Calculated properties

Compound & Space group & Method & Remark & ΔHf [eV/atom] \\
\hline
BiLi3S4 & I-42m, #121 & TM & doubtful: it includes the strain energy of another functional's geometry & -0.81 \\
Ga4Au2Sc & R-3m, #166 & SevenNet-0 (machine-learned potential) & doubtful: it relaxed to a cell whose proportions differ from the given one's by over 8% & -0.43 \\
TlPtTa & F-43m, #216 & r²SCAN & - & -0.14 \\
Ru6GeSi2 & P-6 & r²SCAN & - & -0.22 \\
Ga3Sb3Te4Se2 & P-1, #2 & GGA-PBEsol & - & -0.17 \\
Pt2HfS3Se3 & Cm, #8 & optB88-vdW & doubtful: it includes the strain energy of another functional's geometry & -0.76 \\
HfCo2Sc & Fm-3m, #225 & GGA-PBEsol & - & -0.40 \\
ordered Mg0.5Zn0.5S & R3m, #160 & PBEsol+D3(BJ) & - & -1.16 \\
ZnBe2Hg2MgS6 & Cm, #8 & SevenNet-0 (machine-learned potential) & - & -0.70 \\
Ag2SiS3 & Cc, #9 & GGA-PBEsol & - & -0.38 \\
PtSr4 & P2/m, #10 & HSE & - & -0.45 \\
Ca2NF & I41/amd, #141 & HSE & doubtful: it includes the strain energy of another functional's geometry & -2.09 \\
PtPd3Ti2Zr2Si4 & Fmm2, #42 & GGA-PBEsol & - & -0.81 \\
Mo2Si & I4/mcm, #140 & r2SCAN+D3(BJ)+SOC & - & -0.35 \\
PdYAs & F-43m, #216 & r²SCAN & - & -1.23 \\
Au2BaTe2 & P-3m1, #164 & r2SCAN+D3(BJ) & - & -0.79 \\